Computed values

According to r²SCAN, BaSr(O2)2 (C2/m) has a net magnetization of 0.00 μB/atom.
According to r²SCAN, TbMgIn (P-62m, #189) (remark: 4f moments left out) has a net magnetization of 0.00 μB/atom.
At the HSEsol level, ordered In0.75Al0.25P (P-43m, #215) shows a net magnetization of 0.00 μB/atom.
According to r²SCAN, Li2SnS3 (C2/c) has a net magnetization of 0.00 μB/atom.
At the r²SCAN+rVV10 level, SrReN3 (C2/c, #15) shows a net magnetization of 0.00 μB/atom.
According to r²SCAN+rVV10, InSbSe (Pm, #6) has a net magnetization of 0.00 μB/atom.
At the r²SCAN level, Sr3Rh2 (Cmmm, #65) shows a net magnetization of 0.12 μB/atom.
At the r²SCAN level, Zr4BN3 (R-3m, #166) shows a net magnetization of 0.00 μB/atom.
According to r²SCAN, Li6Cd3Tl (P21/m, #11) has a net magnetization of 0.00 μB/atom.
At the r²SCAN level, TiCr3Mn2B4 (Amm2) shows a net magnetization of 0.00 μB/atom.
According to r²SCAN, Ho2Fe3Al (R-3m) (remark: 4f moments left out) has a net magnetization of 0.00 μB/atom.
At the r²SCAN level, ordered LiSn0.5Ge0.5S2 (Cm, #8) shows a net magnetization of 0.00 μB/atom.
According to HSE06+D3, ordered Sb2Se1.5S1.5 (Pmc21, #26) has a net magnetization of 0.00 μB/atom.
According to r²SCAN+rVV10, Mo3Al2GeSi3 (I4mm, #107) has a net magnetization of 0.00 μB/atom.
According to r²SCAN, ZnZr4N3 (P63/mmc, #194) has a net magnetization of 0.00 μB/atom.
According to r²SCAN, LaScPt2Ge2 (P-3m1, #164) has a net magnetization of 0.00 μB/atom.
At the GGA-PBEsol level, Ba2PtAl (R3m, #160) shows a net magnetization of 0.00 μB/atom.
According to HSEsol, Mg3CdS4 (P-43m) has a net magnetization of 0.00 μB/atom.
According to r²SCAN, Cu4HfTe4 (I-42m, #121) has a net magnetization of 0.00 μB/atom.
At the r²SCAN level, Ca11Au4In9 (Cmmm, #65) shows a net magnetization of 0.00 μB/atom.
At the r²SCAN level, NaSn (I41/acd) shows a net magnetization of 0.00 μB/atom.
According to r²SCAN, CaZn2Se3 (Cc) has a net magnetization of 0.00 μB/atom.
According to r²SCAN, KGdS2 (R-3m, #166) has a net magnetization of 0.00 μB/atom.
According to r²SCAN, monoclinic AlNbO4 (C2/m) has a net magnetization of 0.00 μB/atom.